{"compound": "Se2Te2TiZr", "system": "nanosheet, under an in-plane biaxial strain of +3%", "method": "r2SCAN", "remark": "doubtful", "energy relative to the unstrained cell [meV/atom]": 15.43}
{"compound": "NbSSe", "space_group": "P-6m2", "system": "under biaxial strain of +1.5% in the (0001) plane", "method": "PBE+D3(BJ)", "energy relative to the unstrained cell [meV/atom]": 5.282, "mean in-plane stress, positive in tension [GPa]": 3.070}
{"compound": "CdHgSe2", "space_group": "P-4m2", "system": "+0.5% biaxial strain in the (001) plane", "method": "PET-OMAD-S (machine-learned potential)", "energy relative to the unstrained cell [meV/atom]": 0.172, "mean in-plane stress, positive in tension [GPa]": 0.193}
{"compound": "Ag3Ni3Sn2", "space_group": "P-4m2", "system": "under biaxial strain of -3% in the (110) plane", "method": "PET-OMat-S (machine-learned potential)", "energy relative to the unstrained cell [meV/atom]": 3.840, "mean in-plane stress, positive in tension [GPa]": -1.165}
{"compound": "BeBrCl", "space_group": "Ima2", "system": "[001] axis strained uniaxially by -2%", "method": "r2SCAN+D3(BJ)", "energy relative to the unstrained cell [meV/atom]": 0.400, "uniaxial stress, positive in tension [GPa]": -0.212}
{"compound": "lithium orthotitanate", "space_group": "Cmcm", "system": "[001] axis strained uniaxially by +0.5%", "method": "PET-OMat-S+D3(BJ) (machine-learned potential)", "energy relative to the unstrained cell [meV/atom]": 0.100, "uniaxial stress, positive in tension [GPa]": 0.633}
{"compound": "Ag3Sn2Zn3", "space_group": "Pm", "system": "under biaxial strain of -0.5% in the (010) plane", "method": "MACE-MPA-0 (machine-learned potential)", "energy relative to the unstrained cell [meV/atom]": 0.119, "mean in-plane stress, positive in tension [GPa]": -0.196}
{"compound": "rubidium tin bromide", "space_group": "Pm-3m", "system": "under biaxial strain of +1% in the (111) plane", "method": "PBEsol", "energy relative to the unstrained cell [meV/atom]": 0.401, "mean in-plane stress, positive in tension [GPa]": 0.189}
{"compound": "Hf3S7SeZr", "space_group": "Cm", "system": "ε = +2.4% along [010], all other strain components zero", "method": "PET-OMat-S+D3(BJ) (machine-learned potential)", "energy relative to the unstrained cell [meV/atom]": 5.241, "uniaxial stress, positive in tension [GPa]": 3.120}
{"compound": "CsCl-type RuSi", "space_group": "Pm-3m", "system": "-2% biaxial strain in the (001) plane", "method": "PET-OMat-S (machine-learned potential)", "energy relative to the unstrained cell [meV/atom]": 18.09, "mean in-plane stress, positive in tension [GPa]": -11.69}
{"compound": "copper(I) oxide", "space_group": "Pn-3m", "system": "[111] axis strained uniaxially by -3%", "method": "PET-OMat-S (machine-learned potential)", "energy relative to the unstrained cell [meV/atom]": 0.143, "uniaxial stress, positive in tension [GPa]": -0.069}
{"compound": "hexagonal-diamond Ge", "space_group": "P63/mmc", "system": "+1.2% biaxial strain in the (10-10) plane", "method": "r2SCAN", "energy relative to the unstrained cell [meV/atom]": 3.773, "mean in-plane stress, positive in tension [GPa]": 1.944}
{"compound": "titania-II", "system": "[001] axis strained uniaxially by -1%", "method": "rigid-ion Morse (force field)", "energy relative to the unstrained cell [meV/atom]": 1.057, "uniaxial stress, positive in tension [GPa]": -3.260}
{"compound": "AlAs3GaIn", "space_group": "P3m1", "system": "+1.8% shear, axes [0001] and [11-20]", "method": "GFN1-xTB (tight binding)", "energy relative to the unstrained cell [meV/atom]": 0.299, "shear stress [GPa]": 0.227}
{"compound": "C4Ta4TiV", "space_group": "C2/m", "system": "under biaxial strain of +2% in the (001) plane", "method": "PET-OMat-S (machine-learned potential)", "energy relative to the unstrained cell [meV/atom]": 13.12, "mean in-plane stress, positive in tension [GPa]": 8.326}
{"compound": "Bi8Te9", "space_group": "R-3m", "system": "under biaxial strain of +1.5% in the (0001) plane", "method": "PET-MAD-S 1.6+D3(BJ) (machine-learned potential)", "energy relative to the unstrained cell [meV/atom]": 2.180, "mean in-plane stress, positive in tension [GPa]": 0.658}